DFT-LDA run on Co₄TiAl₃ [Im-3m, no. 229] (remark: doubtful) finished: shear modulus (Hill average) = 101.7 GPa, Young's modulus (Hill average) = 262.9 GPa, elastic constant C11 = 297.6 GPa, elastic constant C12 = 168.8 GPa, elastic constant C44 = 138.1 GPa
DFT (PBEsol) run on ZnO [F-43m] finished: shear modulus (Hill average) = 39.58 GPa, Young's modulus (Hill average) = 108.8 GPa, elastic constant C11 = 170.7 GPa, elastic constant C12 = 132.5 GPa, elastic constant C44 = 64.23 GPa; vs expt.: ZnO (P63mc): Young's modulus 123.5 GPa (bulk reference value, conventional grain size); ZnO (zincite, P63mc): shear modulus 46.3 GPa (single crystal, 298 K, constant electric field)
SevenNet-0+D3(BJ) (machine-learned potential) run on Lu₄P₂O₃ [P-6m2, no. 187] finished: shear modulus (Hill average) = 27.61 GPa, Young's modulus (Hill average) = 76.31 GPa, elastic constant C11 = 156.7 GPa, elastic constant C12 = 66.97 GPa, elastic constant C13 = 79.80 GPa, elastic constant C33 = 219.2 GPa
DFT (PBE) run on SiSn [P-6m2] finished: shear modulus (Hill average) = 36.47 GPa, Young's modulus (Hill average) = 89.69 GPa, elastic constant C11 = 111.5 GPa, elastic constant C12 = 32.39 GPa, elastic constant C13 = 20.20 GPa, elastic constant C33 = 128.8 GPa
SevenNet-0+D3(BJ) (machine-learned potential) run on Mg₂CdSnO₄ [Pm, no. 6] finished: shear modulus (Hill average) = 39.15 GPa, Young's modulus (Hill average) = 103.5 GPa, Poisson's ratio (Hill average) = 0.322, longitudinal speed of sound in a polycrystal = 5.155 km/s, transverse speed of sound in a polycrystal = 2.644 km/s, elastic Debye temperature = 377.5 K
DFT (PBEsol) run on VSiO₄ [I4₁md, no. 109] finished: shear modulus (Hill average) = 147.6 GPa, Young's modulus (Hill average) = 375.3 GPa, elastic constant C11 = 523.5 GPa, elastic constant C12 = 63.87 GPa, elastic constant C13 = 197.2 GPa, elastic constant C33 = 525.4 GPa
MACE-MPA-0 (machine-learned potential) run on Mo₂Pt [R32, no. 155] finished: shear modulus (Hill average) = 85.17 GPa, Young's modulus (Hill average) = 229.5 GPa, elastic constant C11 = 359.6 GPa, elastic constant C12 = 220.0 GPa, elastic constant C13 = 166.2 GPa, elastic constant C33 = 434.3 GPa
DFT (PBEsol) run on YLuTa₂O₈ [P2, no. 3] finished: shear modulus (Hill average) = 73.64 GPa, Young's modulus (Hill average) = 190.4 GPa, Poisson's ratio (Hill average) = 0.293, longitudinal speed of sound in a polycrystal = 5.337 km/s, transverse speed of sound in a polycrystal = 2.890 km/s, elastic Debye temperature = 421.4 K
PET-OMat-S (machine-learned potential) run on PbAl₂SnO₆ [Fm-3m, no. 225] finished: shear modulus (Hill average) = 77.31 GPa, Young's modulus (Hill average) = 197.9 GPa, elastic constant C11 = 226.8 GPa, elastic constant C12 = 111.5 GPa, elastic constant C44 = 94.12 GPa, Poisson's ratio (Hill average) = 0.280
MACE-MPA-0 (machine-learned potential) run on Ta₄NbV₃C₄ [Pm, no. 6] finished: shear modulus (Hill average) = 94.33 GPa, Young's modulus (Hill average) = 250.4 GPa, Poisson's ratio (Hill average) = 0.327, longitudinal speed of sound in a polycrystal = 5.798 km/s, transverse speed of sound in a polycrystal = 2.938 km/s, elastic Debye temperature = 418.2 K
DFT (PBEsol) run on HgMgTe₂ [R3m, no. 160] finished: shear modulus (Hill average) = 12.58 GPa, Young's modulus (Hill average) = 34.04 GPa, elastic constant C11 = 61.13 GPa, elastic constant C12 = 31.43 GPa, elastic constant C13 = 26.02 GPa
SevenNet-0 (machine-learned potential) run on BaNbMnSb2 [I-4m2] finished: shear modulus (Hill average) = 8.86 GPa, Young's modulus (Hill average) = 25.15 GPa, elastic constant C11 = 67.10 GPa, elastic constant C12 = 42.11 GPa, elastic constant C13 = 46.77 GPa, elastic constant C33 = 61.72 GPa
PET-OMAD-S (machine-learned potential) run on TaWMoAs₃ [P3m1, no. 156] finished: shear modulus (Hill average) = 98.56 GPa, Young's modulus (Hill average) = 252.1 GPa, elastic constant C11 = 255.9 GPa, elastic constant C12 = 110.7 GPa, elastic constant C13 = 167.8 GPa, elastic constant C33 = 375.9 GPa
MACE-MPA-0 (machine-learned potential) run on Pb₂ZrRuO₆ [Fm-3m, no. 225] finished: shear modulus (Hill average) = 54.15 GPa, Young's modulus (Hill average) = 146.1 GPa, elastic constant C11 = 273.0 GPa, elastic constant C12 = 106.1 GPa, elastic constant C44 = 40.25 GPa
PET-OMat-S (machine-learned potential) run on In4NPAs2 [R3m] finished: shear modulus (Hill average) = 26.41 GPa, Young's modulus (Hill average) = 68.80 GPa, elastic constant C11 = 92.90 GPa, elastic constant C12 = 39.32 GPa, elastic constant C13 = 35.15 GPa, elastic constant C33 = 119.4 GPa
SevenNet-l3i5 (machine-learned potential) run on ZrIr4Ag [F-43m] finished: shear modulus (Hill average) = 49.49 GPa, Young's modulus (Hill average) = 138.7 GPa, elastic constant C11 = 264.7 GPa, elastic constant C12 = 217.5 GPa, elastic constant C44 = 80.82 GPa